Calculated properties

- Sr3Lu2Ag2O5Se2 in I4/mmm, No. 139: TASK electron effective mass m* 0.47 m0
- TlLiZn3O4 in Cm: PBEsol ⟨ε∞⟩ 5.788, directionally averaged long-wavelength refractive index 2.406